[rev-vdW-DF2 on r2SCAN+rVV10 geometries] Si₂₇C₁₈O₄₅H₅₄ supercell representing low-k OSG (SiCOH) with 2 terminal methyls per 3 Si, reaction Si-CH3 + H2 → Si-H + CH4 of one molecule with one Si-CH3 bond, at a typical Si–C linkage of 1.83 Å, target Si bonded to 3 O and 1 C, leaving C to 3 H and 1 Si, with Si–C–X angles of 109°, 111° and 112° (remark: not checked against measurements; the glass is a bond-switching model): insertion energy of the intact molecule from the gas phase to a site beside the bond in the empty glass = -0.04 eV
[PBE0-D3(BJ) on r2SCAN+rVV10 geometries] hydrogenated amorphous silicon carbonitride (a-SiCN:H, 39 at.% H, Si₃₆N₂₂C₂₈H₅₄ cell), reaction Si-H + H2S → Si-SH + H2 of one molecule with one Si-H bond, single site chosen for low TS energy, bond length: 1.49 Å, attacked Si coordination: 1 H + 2 N + 1 C, leaving H coordination: 1 Si (remark: not checked against measurements; the glass is a bond-switching model): insertion energy of the intact molecule from the gas phase to a site beside the bond in the empty glass = -0.54 eV
[PBE0-D3(BJ) on r2SCAN+rVV10 geometries] OSG (SiCOH) with one methyl group per three Si atoms (modeled as Si₃₀C₁₀O₅₅H₃₀), reaction Si-CH3 + H2O → Si-OH + CH4 of one molecule with one Si-CH3 bond, for one 1.83 Å Si–C bond selected for low product energy, attacked Si coordinated by 3 O and 1 C, leaving C by 3 H and 1 Si, at 109°, 112° and 113° to the breaking bond (remark: not checked against measurements; the glass is a bond-switching model): insertion energy of the intact molecule from the gas phase to a site beside the bond in the empty glass = 0.06 eV
[r2SCAN+rVV10] Si₄₄N₆₂H₂₆ supercell representing amorphous SiN:H with 20 at% H, reaction Si-H + H2S → Si-SH + H2 of one molecule with one Si-H bond, attack at Si bearing 1 H and 3 N, leaving H attached to 1 Si, at one 1.48 Å bond selected for a low-energy product (remark: not checked against measurements; the glass is a bond-switching model): insertion energy of the intact molecule from the gas phase to a site beside the bond in the empty glass = -0.69 eV
[r2SCAN+rVV10] non-crystalline ZrSiO₄, reaction Zr-O + H2O → Zr-OH + H-O of one molecule with one Zr-O bond, for one 2.07 Å Zr–O bond chosen for its low-energy transition state, attacked Zr coordinated by 5 O, leaving O by 3 Zr, Zr–O–Zr angles 99° and 155° to that bond (remark: not checked against measurements; a learned potential made the glass; other bonds change too; the search is unsure in glasses with a metal): insertion energy of the intact molecule from the gas phase to a site beside the bond in the empty glass = -1.40 eV
[r2SCAN on r2SCAN+rVV10 geometries] amorphous SiOCN with 11% H (modelled as Si40O40N18C10H14), reaction Si-C + HF → Si-F + H-C of one molecule with one Si-C bond, at one 1.84 Å bond picked for a low transition state, with the attacked Si bonded to 2 O, 1 N and 1 C, and the leaving C to 4 Si at angles of 96°, 103° and 119° to the bond (remark: not checked against measurements; the glass is a bond-switching model): insertion energy of the intact molecule from the gas phase to a site beside the bond in the empty glass = -0.40 eV
[r2SCAN+rVV10] non-crystalline HfSiO₄, reaction Si-O + H2O → Si-OH + H-O of one molecule with one Si-O bond, attack at Si with 4 O nearest neighbors, breaking a typical 1.61 Å bond to O, which has 1 Si and 2 Hf neighbors and bond angles of 96° and 159° with that bond (remark: not checked against measurements; a learned potential made the glass; other bonds change too; the search is unsure in glasses with a metal): insertion energy of the intact molecule from the gas phase to a site beside the bond in the empty glass = 0.04 eV
[rev-vdW-DF2 on r2SCAN+rVV10 geometries] a-SiO₂ (normal density, bond-switching model), reaction Si-O + H2O → Si-OH + H-O of one molecule with one Si-O bond, for cleavage of one 1.63 Å bond selected for a low transition-state energy, where the attacked Si has 4 O neighbors and the departing O has 2 Si neighbors, with an Si–O–Si angle of 130° (remark: not checked against measurements; the glass is a bond-switching model): insertion energy of the intact molecule from the gas phase to a site beside the bond in the empty glass = -0.18 eV
[rev-vdW-DF2 on r2SCAN+rVV10 geometries] borophosphosilicate glass with three B and two P to 14 Si (modelled as Si28B6P4O75), reaction B-O + NH3 → B-NH2 + H-O of one molecule with one B-O bond, at one 1.38 Å bond picked for a low transition state, with the attacked B bonded to 3 O, and the leaving O to 1 B and 1 P at an angle of 140° to the bond (remark: not checked against measurements; the glass is a bond-switching model): insertion energy of the intact molecule from the gas phase to a site beside the bond in the empty glass = -0.93 eV
[PBE0-D3(BJ) on r2SCAN+rVV10 geometries] Si₄₀C₄₄H₆₀ model of a-SiC:H at 42 at% H, reaction Si-H + NH3 → Si-NH2 + H2 of one molecule with one Si-H bond, at one 1.48 Å bond picked as typical, with the attacked Si bonded to 1 H, 1 C and 2 Si, and the leaving H to 1 Si (remark: not checked against measurements; the glass is a bond-switching model): insertion energy of the intact molecule from the gas phase to a site beside the bond in the empty glass = -0.23 eV
[r2SCAN+rVV10] amorphous Zr2Al2O7, reaction Al-O + H2O → Al-OH + H-O of one molecule with one Al-O bond, at one 1.82 Å bond picked as typical, with the attacked Al bonded to 5 O, and the leaving O to 1 Al and 2 Zr at angles of 108° and 136° to the bond (remark: not checked against measurements; a learned potential made the glass; other bonds change too; the search is unsure in glasses with a metal): insertion energy of the intact molecule from the gas phase to a site beside the bond in the empty glass = 1.09 eV
[r2SCAN+rVV10] silicon-rich a-SiN:H ([H] = 13 at.%, cell composition Si₅₂N₅₆H₁₆), reaction Si-Si + HF → Si-F + H-Si of one molecule with one Si-Si bond, Si–Si scission at a site chosen as representative, 2.41 Å bond, target Si bound to 1 H, 2 N and 1 Si, leaving-group Si to 3 N and 1 Si at 107°, 110° and 111° to the cleaved bond (remark: not checked against measurements; the glass is a bond-switching model): insertion energy of the intact molecule from the gas phase to a site beside the bond in the empty glass = -0.10 eV